Simulation summary

Crystal & Case & Method & Remark & Result \\
\hline
clean RuAl(110) slab & surface Ru atom (bonded to H, 6 Al and 4 Ru, and to C and Zn of the adsorbate; 0.2 Å above the adsorbate-free surface's top heavy atom; one of 2 alike) beside intact adsorbed ZnEt2, adsorbate coverage of 1.00 per nm² & r2SCAN+rVV10 & at best metastable, as a reacted form is lower & bond length d(Ru-H) 2.01 Å; shortest Ru-Al bond distance 2.59 Å; longest Ru–Al bond 2.70 Å; minimum bond distance r$_{min}$(Ru–Ru) 3.03 Å; Ru-Ru bond length (max) 3.15 Å; interatomic distance of the Ru-C bond (substrate to adsorbate) 2.46 Å \\
clean Ru(0001) & surface Ru atom (bonded to H and 9 Ru, and to C of the adsorbate; level with the adsorbate-free surface's top heavy atom) beside intact adsorbed MeCHO, adsorbate coverage of 0.99 per nm² & r2SCAN+rVV10 & at best metastable, as a reacted form is lower & bond length d(Ru-H) 1.81 Å; minimum bond distance r$_{min}$(Ru–Ru) 2.60 Å; Ru-Ru bond length (max) 2.74 Å; interatomic distance of the Ru-C bond (substrate to adsorbate) 2.23 Å \\